crystal; symmetry; theory; volume [Å³ per atom]
Cu2BeI4; I-4; HSE06+D3; 27